CuAg₂PO₄ [P1, triclinic] ([001] axis strained uniaxially by +0.8%) was studied in DFT (r2SCAN), where its computed band gap equals 0.62 eV.
CuFe₃ [P4/mmm, tetragonal] (fixed Fe₃Ir cell) was studied in PBEsol+SOC, where its net moment equals 1.91 μB/atom.
Within DFT (LDA), TaCsAs₂O₈ [C2/m, monoclinic] is found to have a volume of 16.8 Å³/atom.
Sn₂Fe₂Y [I4/mmm, tetragonal] was studied in DFT-PBEsol, where its energy of formation equals -0.17 eV/atom.